DFT (PBEsol) predicts that Cu2InBTe3Se [P1, triclinic] has an electron effective mass of 0.20 m_e.
DFT (PBEsol) predicts that Ga2Al2BiSb3 [C2, monoclinic] (remark: doubtful: the gap is so narrow that the bands may be inverted) has an electron effective mass of 0.02 m_e.